{"compound": "hexagonal gallium telluride", "method": "vdW-DF-cx", "remark": "doubtful: it includes the strain energy of another functional's geometry", "formation energy per atom [eV/atom]": -0.30, "experiment": "GaTe (C2/m): formation enthalpy -78.8 kJ/mol, or -0.40835 eV/atom (298 K, calorimetry)"}
{"compound": "HfSiO4", "space_group": "I41/amd", "method": "PBE", "remark": "doubtful: it includes the strain energy of another functional's geometry", "formation energy per atom [eV/atom]": -3.18, "experiment": "formation enthalpy -2050.6 kJ/mol (hafnon (zircon structure), 298 K, drop solution calorimetry)"}
{"compound": "Sn2AuCu2Ag", "space_group": "I4mm, tetragonal", "method": "PET-OMAD-S (machine-learned potential)", "formation energy per atom [eV/atom]": -0.05}
{"compound": "TiGeSi", "space_group": "Fdd2, orthorhombic", "method": "r²SCAN", "formation energy per atom [eV/atom]": -0.44}